DFT results

A substitutional Ni impurity at the Si site in dimagnesium silicate (Mg2SiO4) (P-3m1, #164) (1 out of 6) was studied in r2SCAN+rVV10 (remark: doubtful: it includes the strain energy of another functional's geometry), where its substitution energy equals 8.6 eV.
The (111) surface of VRu3 (Pm-3m) (8.7 Å film) was studied in HSE, where its calculated band gap equals 0.0 eV.
La2AgAl7 (P-4m2, #115) was studied in r2SCAN+D3(BJ)-ATM+SOC, where its density of states within about 0.4 eV of the Fermi level equals 0.340 states/eV per atom.
Within GGA-PBEsol, the (100) surface of FeIr2 (C2/m) (18.6 Å film) (remark: not the ground state) is found to have a work function of 5.2 eV.
Within PET-OMAD-S (machine-learned potential), MgSn2 (001) (C2/m, #12) (8.6 Å slab) is found to have a surface energy of 0.4 J/m².
A neutral Si-site vacancy (next to 8 Mo, 1 Nb and 1 V) in NbVMo8Si6 (C2, #5) (32-site supercell) was studied in HSE, where its density of states within about 0.4 eV of the Fermi level equals 0.490 states/eV per atom.
Ta2MoCrN4 (P-6m2, #187) was studied in GGA-PBEsol, where its lowest optical phonon at the zone centre (negative if imaginary) equals 95.64 cm⁻¹.
Within LDA, MgCd2S2Se (100) (Imm2, #44) (8.3 Å slab) (remark: doubtful: it includes the strain energy of another functional's geometry) is found to have a surface energy of 0.5 J/m².
Within r2SCAN+SOC, Y3Cu2Au (P4/mmm, #123) is found to have a density of states within about 0.4 eV of the Fermi level of 0.610 states/eV per atom.
A neutral Se-site vacancy (3-fold site) in a sheet of ScSe2 (36-site supercell) was studied in LDA, where its ionization potential equals 6.0 eV.
LaZnAl (C2/m) was studied in r²SCAN, where its volume equals 23 Å³ per atom.
Within r2SCAN0, a neutral N-site vacancy (site 1 of 4) in ordered Ga0.5Al2.5N2P (P3m1, #156) (36-site supercell) (remark: doubtful) is found to have a net spin moment of the cell of 0.333 μB and a largest spin moment on one atom of 0.028 μB.
Fe3Co2Ni (11-20) (P3m1, #156) (7.3 Å slab) was studied in LDA (remark: not the ground state), where its calculated band gap equals 0.0 eV.
CaY2As2 (100) (P4/mbm, #127) (11.6 Å slab) was studied in r²SCAN, where its density of states within about 0.2 eV of the Fermi level equals 0.329 states/eV per atom.
BaYPd2Ga2 (11-20) (P-3m1, #164) (4.5 Å slab) was studied in r²SCAN, where its calculated band gap equals 0.0 eV.
Within LDA, Bi3PS3 (010) (P21/m, #11) (8.1 Å slab) is found to have a calculated band gap of 0.6 eV.
A neutral interstitial H atom in Zr3SeTe5 (P3m1, #156) (36-site supercell) was studied in HSE06+D3(BJ), where its density of states within about 0.4 eV of the Fermi level equals 0.176 states/eV per atom.
Within TM, a substitutional Zr impurity at the Y site in YSc7 (Fm-3m, #225) (1 out of 4) is found to have a density of states within about 0.4 eV of the Fermi level of 1.800 states/eV per atom.
Within HSE, the (010) surface of Ca2HfPbO6 (P21/c) (11.6 Å film) is found to have a calculated smallest direct gap of 3.408 eV.
A neutral Zr interstitial in Na2MnZrSe4 (P2/m) (32-atom cell, from the pure elements) was studied in BEEF-vdW (remark: not the ground state; doubtful: it includes the strain energy of another functional's geometry), where its defect formation energy equals -0.2 eV.
Within HSE, neutral antisite N on the C sublattice in Hf2CN (R3m, #160) (28 atoms per supercell, pure elements as reference) (remark: doubtful: it includes the strain energy of another functional's geometry) is found to have a defect formation energy of -2.3 eV.
Pt5Ni4 (C2/m, #12) was studied in MEAM (force field), where its shear modulus (Hill average) equals 71.21 GPa, its Young's modulus (Hill average) equals 194.3 GPa, its Poisson's ratio (Hill average) equals 0.364, its longitudinal speed of sound in a polycrystal equals 4.460 km/s, its transverse speed of sound in a polycrystal equals 2.059 km/s and its elastic Debye temperature equals 291.5 K.
Within optB88-vdW, a neutral Sc vacancy in MgScCo4B4 (P4/mmm) (40-atom cell, from the pure elements) (remark: doubtful: it includes the strain energy of another functional's geometry) is found to have a defect formation energy of 4.1 eV.
A substitutional Pd impurity at the Ag site in AuAg2 (I4/mmm, #139) (1 out of 18) was studied in HSE (remark: doubtful), where its density of states within about 0.4 eV of the Fermi level equals 0.217 states/eV per atom.